Simulation summary

Q: What does r2SCAN+rVV10 give for I1 Te3 (R-3m, #166)?
A: The density is 6.15 g/cm³, the energy above competing phases is 133 meV/atom, the cohesive energy is 2.13 eV/atom and the states at Fermi level is 0.71 per eV per atom.

Q: What does r2SCAN+rVV10 give for potassium lithium aluminum chloride (K2LiAlCl6) (P-3m1, #164)?
A: The density is 2.30 g/cm³, the energy above competing phases is 16 meV/atom and the cohesive energy is 3.63 eV/atom.

Task: estimate the r2SCAN+rVV10 result for calcium copper sulfide (CaCu2S2) (P-3m1, #164).
Answer: density 4.55 g/cm³, energy above competing phases 16 meV/atom and cohesive energy 4.44 eV/atom

Task: estimate the DFT-r2SCAN result for gallium niobium telluride (GaNbTe) (P4/nmm, #129).
Answer: density 7.44 g/cm³, energy above competing phases 101 meV/atom, cohesive energy 4.24 eV/atom and states at Fermi level 0.38 per eV per atom

Task: estimate the DFT-r2SCAN result for cubic Heusler LuPt2In.
Answer: density 15.18 g/cm³, energy above competing phases 40 meV/atom, cohesive energy 5.54 eV/atom and states at Fermi level 0.40 per eV per atom

Q: What does r2SCAN+rVV10 give for lithium borocarbide (LiBC) (P6_3/mmc, #194)?
A: The density is 2.18 g/cm³, the energy above competing phases is -88 meV/atom and the cohesive energy is 5.66 eV/atom.

Task: estimate the DFT-r2SCAN result for CoAl3O6 (P2).
Answer: density 4.61 g/cm³, energy above competing phases 21 meV/atom and cohesive energy 6.05 eV/atom

Q: What does DFT-PBE give for LiO (Fm-3m)?
A: The density is 2.20 g/cm³, the energy above competing phases is 392 meV/atom, the cohesive energy is 3.38 eV/atom and the states at Fermi level is 0.63 per eV per atom.
Measurements on LiO (hexagonal, P63/mmc) find a density of 2.36 g/cm³.

Task: estimate the DFT-r2SCAN result for Na2SnCl6 (R3).
Answer: density 2.60 g/cm³, energy above competing phases -36 meV/atom and cohesive energy 3.06 eV/atom

Q: What does r2SCAN+rVV10 give for Ba4 N2 O2 Zn1 (I4/mmm, #139)?
A: The density is 5.77 g/cm³, the energy above competing phases is 13 meV/atom and the cohesive energy is 4.49 eV/atom.

Task: estimate the DFT (LDA) result for SrCaHg2O4 (R-3m).
Answer: density 7.00 g/cm³

Task: estimate the DFT-PBEsol result for intermetallic LaSmThAl6 (P6mm, #183).
Answer: density 5.63 g/cm³ and states at Fermi level 0.38 per eV per atom

Q: What does DFT-r2SCAN give for Ba2 O6 Sr1 Te1 (C2/m, #12)?
A: The density is 6.12 g/cm³, the energy above competing phases is -45 meV/atom and the cohesive energy is 5.08 eV/atom.

Task: estimate the DFT-r2SCAN result for rubidium sodium oxide (RbNaO2) (P6_3/mmc, #194).
Answer: density 3.48 g/cm³, energy above competing phases 15 meV/atom and cohesive energy 3.02 eV/atom

Task: estimate the DFT-PBEsol result for Nb4VSn2Si (I4/mcm).
Answer: density 8.35 g/cm³ and states at Fermi level 0.59 per eV per atom

Q: What does DFT-r2SCAN give for nickel iridium gallium germanide (NiIrGaGe) (R3, #146)?
A: The density is 12.01 g/cm³, the energy above competing phases is 60 meV/atom, the cohesive energy is 4.95 eV/atom and the states at Fermi level is 0.17 per eV per atom.

Task: estimate the DFT-r2SCAN result for lithium scandium ruthenium germanide (LiScRuGe) (F-43m, #216).
Answer: density 6.30 g/cm³, cohesive energy 4.42 eV/atom and states at Fermi level 0.708 per eV per atom

Q: What does DFT-r2SCAN give for Cl1 F2 La1 (Cmcm, #63)?
A: The density is 4.70 g/cm³ and the energy above competing phases is 5 meV/atom.

Q: What does DFT-PBEsol give for δ-Ni3Sb?
A: The density is 9.97 g/cm³ and the states at Fermi level is 0.73 per eV per atom.

Task: estimate the DFT-r2SCAN result for barium zinc fluoride (BaZn2F6) (P-31m, #162).
Answer: density 4.57 g/cm³, energy above competing phases 24 meV/atom and cohesive energy 4.26 eV/atom

Q: What does DFT-r2SCAN give for RbLuSnO4 (Pnma)?
A: The density is 7.34 g/cm³, the energy above competing phases is 38 meV/atom and the cohesive energy is 5.32 eV/atom.

Q: What does DFT-r2SCAN give for KSrBi2O6 (Pmn21)?
A: The density is 7.09 g/cm³, the energy above competing phases is 13 meV/atom, the cohesive energy is 4.07 eV/atom and the states at Fermi level is 0.09 per eV per atom.

Task: estimate the DFT-PBE result for intermetallic LaNb3Mo (P4/nmm, #129) (treated as non-magnetic).
Answer: density 8.18 g/cm³, cohesive energy 6.19 eV/atom and states at Fermi level 1.46 per eV per atom

Q: What does DFT-r2SCAN give for indium vanadate (InVO4) (Cmcm, #63)?
A: The density is 4.69 g/cm³, the energy above competing phases is -44 meV/atom and the cohesive energy is 5.35 eV/atom.
Measurements on InVO4 (phase not stated) find a density of 4.61 g/cm³ (crystalline phase).

Q: What does DFT-r2SCAN give for EuNi2Sb2 (I4/mmm)?
A: The density is 8.30 g/cm³, the energy above competing phases is 24 meV/atom, the cohesive energy is 3.91 eV/atom and the states at Fermi level is 0.56 per eV per atom.

Q: What does DFT-r2SCAN give for Pb3BrF5 (Pm)?
A: The density is 7.77 g/cm³, the energy above competing phases is 84 meV/atom and the cohesive energy is 3.80 eV/atom.

Task: estimate the vdW-DF3-opt2 result for FeOCl-type zirconium nitride iodide.
Answer: density 5.34 g/cm³ and energy above competing phases -116 meV/atom
Measurements on it find a density of 5.31 g/cm³ (FeOCl type, X-ray density, X-ray powder diffraction).

Q: What does r2SCAN+rVV10 give for calcium peroxide (CaO2) (I4/mmm, #139)?
A: The density is 3.39 g/cm³, the energy above competing phases is 57 meV/atom and the cohesive energy is 4.79 eV/atom.
Experimentally, it has a density of 3.23 g/cm³.

Task: estimate the r2SCAN+rVV10 result for B1 scandium monoselenide.
Answer: density 5.11 g/cm³, energy above competing phases 33 meV/atom, cohesive energy 5.29 eV/atom and states at Fermi level 0.59 per eV per atom

Task: estimate the DFT-r2SCAN result for Th3In2Po3 (P4/mmm).
Answer: density 9.41 g/cm³, cohesive energy 4.37 eV/atom and states at Fermi level 0.549 per eV per atom

Q: What does r2SCAN+rVV10 give for O7 Sn2 Te1 (C222_1, #20)?
A: The density is 6.84 g/cm³, the energy above competing phases is 41 meV/atom and the cohesive energy is 4.47 eV/atom.

Task: estimate the DFT-PBE result for mercury cobalt sulfide (HgCo2S2) (I4/mmm, #139) (treated as non-magnetic).
Answer: density 5.68 g/cm³, cohesive energy 3.58 eV/atom and states at Fermi level 1.32 per eV per atom